Computed values

| formula | symmetry | system | method | result |
|---|---|---|---|---|
| Mg$_4$Ag$_5$Zn (1 1 0) | P4/mmm | d$_{slab}$ = 4.6 Å | DFT (r2SCAN) | DOS near E$_F$ (about ±0.2 eV) 0.467 states/eV per atom |
| HfPo | Fm-3m | - | DFT (PBEsol) | DOS near E$_F$ (about ±0.2 eV) 1.054 states/eV per atom; Fermi-surface average of v$_F$ 5.250 10⁵ m/s |
| HfPdSb (0 1 0) | Pnma | d$_{slab}$ = 8.7 Å | BLYP | DOS near E$_F$ (about ±0.2 eV) 0.618 states/eV per atom |
| Sr5Ca2 | C2/m | (110) surface, 10.6 Å film | r2SCAN+D4 | DOS near E$_F$ (about ±0.2 eV) 1.308 states/eV per atom |